DFT results

- beta-SnS (space group Cmcm): rev-vdW-DF2 (remark: doubtful) hole mass (harmonic mean over directions) 0.133 m_e; vs experiment: SnS (orthorhombic, Pnma): hole mass 0.95 m_e (density-of-states)
- trigonal Cu2AlGaO4 (space group P-3m1): WC (remark: doubtful) hole mass (harmonic mean over directions) 4.014 m_e
- SnGeBi4Se8, nanosheet: PW91 hole mass (harmonic mean over directions) 0.486 m_e
- monoclinic GeSi3O8 (space group P2/m), -2% (010) biaxial strain: PBEsol hole mass (harmonic mean over directions) 1.169 m_e, energy relative to the unstrained cell 10.62 meV/atom, mean in-plane stress, positive in tension -10.80 GPa
- trigonal Na2AuClBr2 (space group P3m1): PBEsol hole mass (harmonic mean over directions) 1.129 m_e
- trigonal MgZn3Se4 (space group P3m1): PBEsol hole mass (harmonic mean over directions) 0.296 m_e, shear modulus (Hill average) 23.20 GPa, Young's modulus (Hill average) 61.60 GPa, elastic constant C11 93.61 GPa, elastic constant C12 45.97 GPa
- Cd3Mg4S4Se3 (space group R3m), +2.4% biaxial strain in the (11-20) plane, other dimensions held: LDA hole mass (harmonic mean over directions) 0.421 m_e
- anti-Ruddlesden-Popper Ca4P2O: LDA hole mass (harmonic mean over directions) 0.511 m_e